First-principles data

1. lone Ru adatom on an Sb-doped Ru(0001) surface (1/4 of top-layer sites substituted): transition-state theory on PBEsol (remark: not checked against measurements; functionals disagree on its spin; the added element's arrangement is assumed) hopping rate per path in the easiest direction at 25 °C 10 s⁻¹, hopping rate per path in the easiest direction at 100 °C 1900 s⁻¹, hopping rate per path in the easiest direction at 250 °C 790000 s⁻¹, hopping rate per path in the easiest direction at 400 °C 2.2e+07 s⁻¹
2. Mo/Pd(100) (single adatom): transition-state theory on PBEsol (remark: the same calculation in r2SCAN+rVV10 missed its lab check on barriers; the adatom is metastable, as it's lower once it enters or rearranges the surface; functionals disagree on its spin) hopping rate per path in the easiest direction at 25 °C 2.2e-19 s⁻¹, hopping rate per path in the easiest direction at 100 °C 4.4e-13 s⁻¹, hopping rate per path in the easiest direction at 250 °C 6.9e-06 s⁻¹, hopping rate per path in the easiest direction at 400 °C 0.067 s⁻¹